| Formula | Space group | Case | measured | Theory | Remark | Result |
|---|---|---|---|---|---|---|
| Co$_3$PdNi$_4$ | Pmm2 | Ga-for-Co substitution ($\mathrm{Ga_{Co}}$) (next to 6 Co, 2 Ni and 4 Pd), 1 out of 12 | - | r²SCAN | - | average DOS within approximately ±0.4 eV of the Fermi level 0.937 states/eV per atom; electron spin polarization in an energy window around E$_F$ -69.42 %; total magnetization of the cell 32.94 μ_B; maximum site-projected spin moment 2.050 μ_B |
| MgCd$_5$S$_2$Se$_4$ | R3 | As-for-Se substitution ($\mathrm{As_{Se}}$) (next to 3 Cd and 1 Mg), 1 out of 8 | - | HSE06 | - | theoretical largest energy gap near the Fermi level 0.666 eV; theoretical energy gap between occupied and unoccupied states 0.666 eV; total magnetization of the cell 1 μ_B; maximum site-projected spin moment 0.417 μ_B |
| TaV$_2$Pt | Ama2 | - | - | r²SCAN | - | heat of formation -0.45 eV/atom |
| Hf$_3$Cr$_3$AsP$_2$ | P$\bar{6}$2m | - | - | r²SCAN | - | theoretical band gap 0.00 eV |
| In4GaP5 | I-4m2 | (100) surface, 8.2 Å film | - | PBEsol | - | E$_{vac}$ − E$_{VBM}$ 5.21 eV |
| Mg$_4$PdAl (100) | I422 | 13.4 Å thick | - | EAM (force field) | - | specific surface energy 0.63 J m-2 |
| Nb$_5$W$_4$Mo (110) | P4/mmm | 9.1 Å thick | - | PBEsol | doubtful | average DOS within approximately ±0.2 eV of the Fermi level 0.812 states/eV per atom |
| Sn$_5$Pb$_3$Se$_8$ | Cm | - | - | HSE06 | - | theoretical band gap 1.01 eV |
| SrSbAsO$_6$ | P312 | - | - | HSE06 | - | heat of formation -1.86 eV/atom |
| Ag$_2$SnTe$_3$ | Cc | - | Ag2SnTe3 (phase not stated): band gap = 0.08 eV (thermal gap, transport) | r2SCANh | doubtful | theoretical largest energy gap near the Fermi level 0.400 eV; theoretical energy gap between occupied and unoccupied states 0.400 eV |
| SrHf2N3 | C2/m | - | - | r²SCAN | - | unit-cell parameter a 5.681 angstrom; b 11.12 angstrom; c 3.566 angstrom |
| Mn$_2$FePtNi$_2$ (110) | P4mm | 3.8 Å thick | - | PBEsol | - | specific surface energy 2.21 J m-2 |
| zinc germanate | I4$_1$/amd | Si-for-Ge substitution ($\mathrm{Si_{Ge}}$), 1 out of 4 | - | PET-OMat-S (machine-learned potential) | - | energy of substitution -2.89 eV |
| Ge$_2$HfTiO$_6$ | R3m | - | - | MACE-MPA-0 (machine-learned potential) | - | modulus of rigidity (Hill average) 37.34 GPa; Hill Young's modulus E$_H$ 99.55 GPa; elastic stiffness constant C$_{11}$ 204.6 GPa; elastic stiffness constant C$_{12}$ 108.9 GPa; elastic stiffness constant C$_{13}$ 51.50 GPa; elastic stiffness constant C$_{33}$ 119.6 GPa |
| LaIrZn11 | P-1 | neutral Zn vacancy (next to 1 Ir, 1 La and 12 Zn), 26-atom cell | - | PBEsol | - | average DOS within approximately ±0.4 eV of the Fermi level 0.383 states/eV per atom |
| Zr$_2$Br$_5$Cl | Amm2 | neutral missing Zr atom ($\mathrm{v_{Zr}}$), simulation box of 32 atoms | - | LDA | doubtful | theoretical largest energy gap near the Fermi level 0.498 eV |